Calculated properties

Task: estimate the LDA result for FeMn3Si4 (No. 146) (+3% shear strain between [0001] and [11-20]).
Answer: average nearest-neighbor distance 2.244 Å, minimum first-shell coordination distance d_min of Mn 2.238 Å and distance from Mn to its farthest first-shell neighbor 2.762 Å

Q: What does r2SCAN+rVV10 give for Li2TiWO6 (P4/mmm)?
A: The electron effective mass m* is 0.28 m₀.